Simulation summary

compound; theory; minimum Cu-Cu distance [Å]
the Σ55 (756)[11-2] symmetric tilt grain boundary in fcc Cu; r2SCAN; 2.33